Calculated properties

With DFT (r2SCAN), we obtain for half-Heusler AlLiSi a ρ of 1.99 g/cm^3, an energy relative to competing phases of -102 meV atom⁻¹ and an E$_{coh}$ per atom of 3.54 eV/atom. Calculations on monoclinic SnLi$_{2}$O$_{3}$ [C2/c] with DFT (r2SCAN) yield a ρ of 5.03 g/cm^3, an energy relative to competing phases of -45 meV atom⁻¹ and an E$_{coh}$ per atom of 4.55 eV/atom. In the lab, it shows a density of 4.98 g/cm³ (β, single crystal, X-ray density, X-ray diffraction). With DFT (r2SCAN), we obtain for YDyO$_{3}$ [C2] a ρ of 6.67 g/cm^3 and an energy relative to competing phases of 0 meV atom⁻¹. Calculations on Fe2TeO6 [P42/mnm] with DFT (r2SCAN) yield a ρ of 5.75 g/cm^3, an energy relative to competing phases of -74 meV atom⁻¹ and an E$_{coh}$ per atom of 4.61 eV/atom. Calculations on antiperovskite Yb3SnO [Pm-3m] with DFT (r2SCAN) yield a ρ of 10.08 g/cm^3, an energy relative to competing phases of -69 meV atom⁻¹, an E$_{coh}$ per atom of 4.21 eV/atom and a DOS(E$_{F}$) of 0.39 per eV per atom. Calculations on Mg3In2Se6 [R-3m] with r²SCAN+rVV10 yield a ρ of 4.77 g/cm^3, an energy relative to competing phases of 14 meV atom⁻¹ and an E$_{coh}$ per atom of 3.56 eV/atom. Calculations on Be$_{2}$MgTe$_{3}$ [Imm2] with r²SCAN+rVV10 yield a ρ of 4.58 g/cm^3, an energy relative to competing phases of 43 meV atom⁻¹ and an E$_{coh}$ per atom of 3.46 eV/atom. With DFT (r2SCAN), we obtain for RbHfTe2 [R-3m] (no spin) a ρ of 6.62 g/cm^3, an E$_{coh}$ per atom of 3.96 eV/atom and a DOS(E$_{F}$) of 0.532 per eV per atom.